First-principles data

r²SCAN gives the (100) surface of HfNi12Ga3 (Im-3m) a surface energy of 2.26 J/m². the study of a defect in DD-RSH-CAM (with r²SCAN+rVV10's lattice and size correction) predicts that a native S interstitial in orthorhombic AsBa$_2$IS$_3$ (Pnma) has a defect's donor level by DD-RSH-CAM, below the conduction-band bottom of 3.30 eV, a defect's acceptor level by DD-RSH-CAM, above the valence-band top of 2.83 eV and a defect's deepest level by DD-RSH-CAM, from the nearer band edge of 1.30 eV. r²SCAN+rVV10 predicts that the (001) surface of Ag2HgSnTe2S2 (P1) has a surface energy of 0.36 J/m². HSEsol predicts that tetragonal AgGaMg$_2$Te$_4$ (I-42m) has a volume of 31.4 Å³ per atom. r²SCAN gives tetragonal Nb$_5$S$_2$ (001) (I4/mmm) an adsorption energy of H by r2SCAN of 0.43 eV. r²SCAN predicts that tetragonal BeP$_4$Si$_2$Zn (102) (I-4) has a surface energy of 1.12 J/m². r²SCAN gives tetragonal Pt$_5$ScSi (P4/mmm) a density of 15.89 g/cm³, an energy above competing phases of -26 meV/atom, a cohesive energy of 6.32 eV/atom and a states at Fermi level of 0.31 per eV per atom. r²SCAN gives cubic IrSbTe (P2$_1$3) a volume of 22.3 Å³ per atom. r²SCAN+rVV10, against HSE06's band edges predicts that interstitial H in rhombohedral O$_3$Sn$_2$ (R-3) (remark: relaxed again to a c axis 11% shorter than its try's) has a defect's deepest level, from the nearer band edge of 1.33 eV, a defect's donor level, below the conduction-band bottom of 1.33 eV, a defect's acceptor level, above the valence-band top of 1.89 eV and a formation energy of interstitial H⁺ at the valence-band top of -0.02 eV. the study of a defect in HSE06 (with r²SCAN's lattice and size correction) predicts that Zr-site I in triclinic ordered Hf$_{0.875}$Zr$_{0.125}$O$_2$ (P-1) has a defect's donor level by HSE06, below the conduction-band bottom of 2.60 eV, a defect's acceptor level by HSE06, above the valence-band top of 3.02 eV and a defect's deepest level by HSE06, from the nearer band edge of 2.60 eV. the study of a defect (r²SCAN+rVV10, against HSE06's band edges) gives interstitial Li in monoclinic Se$_5$Sn (C2/m) a defect's formation energy in mid-gap, under the growth that favours it of -0.11 eV and an interstitial's formation energy in mid-gap, from its element of -2.29 eV. r²SCAN+D4 predicts that monoclinic Ga$_2$HgSe$_3$ (P2$_1$/m) has a shear modulus of 7 GPa and a Young's modulus of 17 GPa. r²SCAN+rVV10 predicts that monoclinic AsSc$_5$Te$_5$ (C2/m) has a magnetic moment of 0.00 μB per atom. r²SCAN gives Ca5SeS4 (I4/mmm) a shear modulus of 42 GPa and a Young's modulus of 101 GPa. QSGW with the vertex gives monoclinic As$_3$Ge$_2$Mg$_2$P (C2) a band gap by QSGW with the vertex of 2.02 eV and a least direct gap by QSGW with the vertex of 2.02 eV. r²SCAN+D4 gives orthorhombic AsSbSe$_3$ (Pnma) a magnetic moment of 0.00 μB per atom. the study of adsorption in BEEF-vdW (on RPBE's structures) predicts that hexagonal AsCaRh$_6$Si$_3$ (10-11) (P-6m2) has a spread of the adsorption energy of CO over BEEF-vdW's ensemble of 0.21 eV. r²SCAN gives cubic CHfN$_3$Ti$_3$ (Pm-3m) a density of 7.62 g/cm³, an energy above competing phases of 39 meV/atom, a cohesive energy of 7.01 eV/atom and a states at Fermi level of 0.36 per eV per atom. r²SCAN predicts that a neutral Ga vacancy in tetragonal AuGa$_2$Zr (P4/mmm) (gallium-rich environment) has a formation energy of 1.49 eV. r²SCAN+rVV10 predicts that tetragonal CdMgP$_4$Sn$_2$ (100) (I-4) has an ionization energy of 5.19 eV. r²SCAN predicts that monoclinic GeN$_4$Sr$_4$ (P2$_1$/c) has a formation energy of -0.79 eV per atom. r²SCAN+rVV10 gives monoclinic CuPdSe$_2$ (C2/m) a density of 6.99 g/cm³, an energy above competing phases of 102 meV/atom, a cohesive energy of 3.68 eV/atom and a states at Fermi level of 0.25 per eV per atom. r²SCAN gives monoclinic Ag$_7$Cd$_{16}$Ga$_8$NaS$_{32}$ (120) (Cm) a surface energy of 0.45 J/m². r²SCAN predicts that a (221)-oriented surface of Ti-Ag-Be compound Ti2AgBe2 (P4/mbm) has a work function of 3.90 eV. r²SCAN+rVV10 gives LaOTeSe2 (P4/nmm) a formation energy of -1.76 eV per atom. r²SCAN gives rhombohedral Ni$_8$Np$_3$Zn (R-3m) a largest atomic moment of 3.38 μB, a magnetisation of 0.00 T, a size of the spin polarisation at Fermi level of 0.00 % and a lead of parallel spins over the best other order of -51 meV per magnetic atom. r²SCAN+rVV10 predicts that rhombohedral Ga$_2$Mg$_3$Se$_6$ (R3) has a volume of 26.1 Å³ per atom. When As2Se3 (phase not stated) is measured, the electronic permittivity is 10.5 (along a, 300 K). r²SCAN predicts that monoclinic As2Se3 (P21/c) has an electronic permittivity by r2SCAN of 8.62. r²SCAN gives cubic EuO$_4$Pd$_3$ (Pm-3n) a magnetic moment of 0.81 μB per atom. r²SCAN+rVV10 gives the (110) surface of PbCuAsS3 (Pmn21) an ionization energy of 5.30 eV. the study of adsorption in HSE06 (starting from r²SCAN's structures) predicts that monoclinic BiCl$_4$Na (100) (P2/c) has an adsorption energy of CO by HSE06 of -0.01 eV. r²SCAN+rVV10 gives orthorhombic S$_4$Sn$_2$Zr (Pbam) a bulk modulus of 22 GPa.